Calculated properties

Within r²SCAN+D3(BJ), a two-dimensional structure of GaSe$_{2}$ (P$\bar{1}$) (1L nanosheet) is found to have an average electron effective mass of 0.32 m₀.
Within hybrid DFT (HSE06), LaCrF$_{6}$ (Fm$\bar{3}$m) (remark: doubtful) is found to have an average electron effective mass of 1.47 m₀.
InGa5Se5S (Cm) was studied in HISS, where its average electron effective mass equals 0.17 m₀.
Within DFT-PBEsol, ordered In$_{0.2}$Al$_{0.8}$As$_{0.4}$Sb$_{0.6}$ (Cm) (remark: doubtful) is found to have an average electron effective mass of 0.25 m₀.
Within DFT (r2SCAN), SrMn$_{2}$F$_{6}$ (C2/m) (remark: not the ground state) is found to have an average electron effective mass of 0.58 m₀.
Al2Se3 (Cm) was studied in DFT-PBEsol (remark: doubtful: it relaxed to a cell whose proportions differ from the given one's by over 8%), where its average electron effective mass equals 0.35 m₀.
Within SOGGA, NaLiCuAs (Ama2) (remark: doubtful: the gap is so narrow that the bands may be inverted) is found to have an average electron effective mass of 0.32 m₀.
Within DFT (r2SCAN), NaMg2AlS4 (I-42m) is found to have an average electron effective mass of 0.29 m₀.
GeBi$_{2}$Se$_{4}$ (R$\bar{3}$m) was studied in DFT (LDA), where its average electron effective mass equals 0.15 m₀.
Within DFT (LDA), a two-dimensional structure of BSe (boron monoselenide) (Fmm2) (2L) (remark: doubtful) is found to have an average electron effective mass of 0.32 m₀.
Within DFT (r2SCAN), ordered Li$_{0.5}$Na$_{0.5}$PbBr$_{3}$ (R3) is found to have an average electron effective mass of 1.10 m₀.
Within rVV10, CuS$_{2}$C$_{2}$O$_{6}$F$_{6}$ (P$\bar{1}$) (remark: doubtful) is found to have an average electron effective mass of 4.15 m₀.